First-principles data

Crystal; Symmetry; Case; Functional; Remark; Result
Cs₂PdBr₃Cl; Amm2, #38; -; LDA; doubtful; electron effective mass m* 1.00 m_e
Ca₂H₃AsO₆; P-62m, #189; -; SevenNet-0 (machine-learned potential); -; ΔH_f -1.67 eV/atom
CoCdH₃; Cmcm, #63; at 4 GPa; LDA; -; density of states within about 0.2 eV of the Fermi energy 0.176 states/eV per atom
In6N5As; Cm; -; r²SCAN; -; mean bond length between the As site and its 4 nearest neighbours 2.516 Å